Formula & Space group & Case & Method & Result \\
\hline
wurtzite ZnSe & - & under biaxial strain of +1.5% in the (0001) plane & PET-OMat-S+D3(BJ) (machine-learned potential) & energy relative to the unstrained cell 3.900 meV/atom; mean in-plane stress, positive in tension 1.809 GPa \\
ordered MoTe$_{1.75}$S$_{0.25}$ & No. 8 & - & rev-vdW-DF2 & calculated band gap 0.53 eV \\